First-principles data

DFT (r2SCAN) run on La2O2(SO4) (C2/c) finished: enthalpy of formation = -3.0 eV atom⁻¹
DFT (r2SCAN) run on TaWCo6 (P-6m2) finished: enthalpy of formation = 0.0 eV atom⁻¹
r2SCAN+rVV10 run on HgSn2As2 (R-3m) finished: enthalpy of formation = 0.0 eV atom⁻¹
DFT (r2SCAN) run on Mg2Co5B4 (Fmmm) finished: enthalpy of formation = -0.2 eV atom⁻¹